Calculated properties

* (101) face of alpha-cristobalite SiO2 carrying 4.9 hydroxyls per square nanometre as single silanols, O atom (in a molecule with no bond to the surface; bonded to B and C; accepting an H bond from O; one of 3 alike) of intact adsorbed B(OEt)3, adsorbed at an areal density of 0.61/nm²: r2SCAN on r2SCAN+rVV10 geometries ground-state partial charge on O from Bader analysis -1.37 e, final-state partial charge on O from Bader analysis, including the charge of the core hole -0.78 e, extra electrons in the adsorbate's Bader volumes with the core hole relative to the ground state (overestimate of charge transfer) 0.08, range of initial-state O 1s core-level shifts among like atoms (max − min) 0.24 eV
* monoclinic ZrO2 (P21/c, no. 14), O–Nb complex (O_i–Nb_Zr), charge state -1: r2SCAN Bader partial charge q on one oxygen atom lying 1.0 Å from the defect center -1.21 e, Bader partial charge q on one oxygen atom lying 1.9 Å from the defect center -1.20 e, Bader partial charge q on one oxygen atom lying 2.0 Å from the defect center -1.23 e, Bader partial charge q on one oxygen atom lying 2.1 Å from the defect center -1.32 e, Bader partial charge q on one oxygen atom lying 2.4 Å from the defect center -1.33 e, Bader partial charge q on one oxygen atom lying 2.5 Å from the defect center -1.23 e
* monoclinic HfO2(001) after fluorination, with 7.6 F atoms/nm² in bridge sites, surface O atom (bonded to H and 2 Hf; 0.1 Å below the adsorbate-free surface's top heavy atom) beside reacted HBr (split into Br (on Hf) and H (on O)), adsorbed at an areal density of 0.95/nm²: r2SCAN on r2SCAN+rVV10 geometries (remark: one of several forms of this termination; the surface is metastable, as it has a lower form; other products may be lower) ground-state partial charge on O from Bader analysis -1.33 e, final-state partial charge on O from Bader analysis, including the charge of the core hole -1.00 e
* hydroxylated (0001) slab of hexagonal La2O3 (OH coverage: 10.0 nm⁻²), surface O atom (bonded to 5 La; 3.3 Å below the adsorbate-free surface's top heavy atom; one of 2 alike) beside reacted H2S (split into SH (on La) and H (on O)), adsorbed at an areal density of 0.83/nm²: r2SCAN on r2SCAN+rVV10 geometries (remark: one of several forms of this termination; the surface is metastable, as it has a lower form; other products may be lower; a little less sure, as it converged slowly) final-state partial charge on O from Bader analysis, including the charge of the core hole -0.86 e
* monoclinic Ga2O3, Ca–Al complex (Ca_Ga–Al_Ga), Ga site (6 × O, 1.94–2.07 Å), q = -1: r2SCAN Bader partial charge q on one oxygen atom lying 1.3 Å from the defect center -1.44 e, Bader partial charge q on one oxygen atom lying 1.5 Å from the defect center -1.41 e, Bader partial charge q on one oxygen atom lying 2.4 Å from the defect center -1.39 e, Bader partial charge q on one oxygen atom lying 2.5 Å from the defect center -1.38 e, average net Bader charge of 2 oxygen atoms at a distance of 2.7 Å from the defect centre -1.33 e, Bader partial charge q on one gallium atom lying 2.7 Å from the defect center 1.99 e
* bare anatase TiO2(101), O atom (bonded to C and Al, and to Ti of the surface) of intact adsorbed AlMe2(OiPr), coverage 0.86 per nm²: r2SCAN on r2SCAN+rVV10 geometries ground-state partial charge on O from Bader analysis -1.30 e, final-state partial charge on O from Bader analysis, including the charge of the core hole -0.78 e, extra electrons in the adsorbate's Bader volumes with the core hole relative to the ground state (overestimate of charge transfer) 0.23
* clean amorphous Al2O3, surface O atom (bonded to H and 2 Al; level with the adsorbate-free surface's top heavy atom) beside reacted EtSH (split into C2H5S (on Al) and H (on O)), adsorbed at an areal density of 0.90/nm²: r2SCAN on r2SCAN+rVV10 geometries (remark: one small patch, and a learned potential made the glass; other products may be lower) ground-state partial charge on O from Bader analysis -1.47 e, final-state partial charge on O from Bader analysis, including the charge of the core hole -0.91 e
* Mo(110) slab with a p(2×1) array of O adatoms in threefold-coordinated hollows (½ monolayer), surface O atom (bonded to 3 Mo, and to Hf of the adsorbate; 0.1 Å above the adsorbate-free surface's top heavy atom; one of 2 alike) beside intact adsorbed Hf(NEtMe)4, adsorbed at an areal density of 0.55/nm²: r2SCAN on r2SCAN+rVV10 geometries (remark: at best metastable, as a reacted form is lower) ground-state partial charge on O from Bader analysis -1.19 e, final-state partial charge on O from Bader analysis, including the charge of the core hole -0.80 e